Simulation summary

When ordered Cd0.25Zn0.75S0.25Te0.75 (Cm, #8) is calculated with PBEsol, the electron effective mass is 0.09 m₀.
When an O_i^0 center in pyrolusite (MnO2) (24 atoms per supercell) is calculated with PBEsol+DMFT, the largest persistent d-electron local moment in the paramagnet is 2.806 μ_B and the largest instantaneous d-shell magnetic moment is 3.038 μ_B.
We ran r2SCAN+rVV10 on magnesium titanium nitride (MgTi4N5) (Immm, #71) and found that its enthalpy of formation is -1.88 eV/atom.
When a Cd_Zn center in Ag2ZnSiO4 (Pc, #7) (substitution level 1/4) is calculated with PBEsol, the substitution energy is 0.98 eV.